* HfBa2S4 [I4/mmm]: r2SCAN shear modulus 33 GPa, modulus of elasticity 84 GPa